{"formula": "rhombohedral Ca₂BiSbO₆", "sg": "R3̄", "xc": "r2SCAN meta-GGA", "theoretical widest gap near the Fermi level [eV]": 3.121, "theoretical gap between filled and empty levels [eV]": 3.121}
{"formula": "monoclinic Cs₄CdZnPb₂", "sg": "C2/m", "case": "Ag substituting for Cd, 1-in-4 replacement", "xc": "r2SCAN+rVV10", "theoretical widest gap near the Fermi level [eV]": 0.391, "theoretical gap between filled and empty levels [eV]": 0.000}